Computed values

Compound	Space group	Case	Functional	Remark	Result
Nb3S	C2	-	r2SCAN+SOC	-	DOS near E_F (about ±0.4 eV) 0.581 states/eV per atom
Pt3Ti4	R-3	neutral vacancy on the Ti sublattice (VTi) (site 2 of 3), supercell of 28 atoms	HSE06 hybrid DFT	-	DOS near E_F (about ±0.4 eV) 0.668 states/eV per atom
Al2Cu3Ni3	R3m	-	HSE06 hybrid DFT	-	DOS near E_F (about ±0.4 eV) 0.355 states/eV per atom
V3FeGaSe8	R3m	-	r2SCAN+rVV10	-	DOS near E_F (about ±0.4 eV) 0.316 states/eV per atom; degree of spin polarisation around E_F 7.92 %; maximum local spin moment 2.237 μB
NiTeO	P4/nmm	substitutional N on the O site (NO), 25% N doping	HSE06 hybrid DFT	doubtful: this method may have relaxed the cell to another structure than the given one	DOS near E_F (about ±0.4 eV) 0.226 states/eV per atom
WRb2ClBr5	I4mm	-	DFT (PBEsol)	-	DOS near E_F (about ±0.4 eV) 0.785 states/eV per atom
V3B2	P4/mbm	-	HSE06 hybrid DFT	-	DOS near E_F (about ±0.4 eV) 0.260 states/eV per atom
Ta12Cr	R-3m	-	rMS-RPBEl	-	DOS near E_F (about ±0.4 eV) 0.824 states/eV per atom